First-principles data

Calculations on tetragonal CuSrBaO₂Se (#139) with PBEsol (remark: without LO-TO splitting) yield a highest optical phonon frequency at Γ of 489 cm^-1. Calculations on hexagonal SnNi (#194) (-1.5% uniaxial strain along [0001]) with r2SCAN (remark: without LO-TO splitting) yield a highest optical phonon frequency at Γ of 271 cm^-1. With PET-MAD-S 1.6 (machine-learned potential), we obtain for orthorhombic Cu₄Si (#65) (remark: without LO-TO splitting) a highest optical phonon frequency at Γ of 366 cm^-1. With LDA, we obtain for trigonal ZrCaP₂O₈ (#164) (remark: without LO-TO splitting) a highest optical phonon frequency at Γ of 1212 cm^-1. With r2SCAN, we obtain for orthorhombic ordered Mg₀.₄Cd₀.₆S₀.₈Se₀.₂ (#44) (+1.5% biaxial strain in the (001) plane, other dimensions held) (remark: without LO-TO splitting) a highest optical phonon frequency at Γ of 357 cm^-1. With PBEsol, we obtain for rhombohedral ZnMgNaBO₃Br₂ (#146) (remark: without LO-TO splitting) a highest optical phonon frequency at Γ of 1269 cm^-1. With EAM (force field), we obtain for cubic Ni₂ZrMg (#225) (+1.5% shear strain between [001] and [110]) (remark: without LO-TO splitting) a highest optical phonon frequency at Γ of 359 cm^-1. Calculations on LaLuAg2Cu2Zn6 (Imm2) (+0.8% biaxial strain in the (010) plane) with r2SCAN (remark: without LO-TO splitting) yield a highest optical phonon frequency at Γ of 231 cm^-1.